Calculated properties

crystal; case; functional; remark; energy of the transition state less that on the clean surface, both relative to the gas [eV]
surface reaction N2H4* → NH2NH* + H* over Ir(111) in the presence of 3.1 adsorbed acac groups per nm²; 1.61 nm² cell, acac: acetylacetonate; RPBE//rev-vdW-DF2; "the layer has a lower arrangement that the search missed; the barrier may be too high, as the path starts above the reactants' lowest state; the search may have missed a lower arrangement of the layer; the clean surface's cell may differ in width"; 1.11
HI(a) → H(a) + I(a) on the Ru(0001) surface predosed with fluorine to a coverage of 11.8 atoms/nm²; 1.02 nm² cell; r2SCAN+rVV10//rev-vdW-DF2; "the same calculation in rev-vdW-DF2 missed its lab check on clean surfaces' barriers; the clean surface's value is doubtful"; 0.78
the reaction Mo(CH2CHCH2)Cp(CO)2* → MoCp(CO)2* + CH2CHCH2* on Mo(110) precovered with 4.6 O per nm²; 1.75 nm² cell; r2SCAN+rVV10//rev-vdW-DF2; "the same calculation in rev-vdW-DF2 missed its lab check on clean surfaces' barriers; the clean surface's value is doubtful"; 0.71